compound  theory  mass per unit volume [g/cm^3]  energy above the convex hull of competing phases [meV per atom]  cohesive energy [eV/atom]  DOS at EF [per eV per atom]  lab value
AlB2-type ScB2  r2SCAN  3.67  -463  6.37  0.28  density = 3.665 g/cm³ (AlB2 type, calculated from lattice constants, X-ray)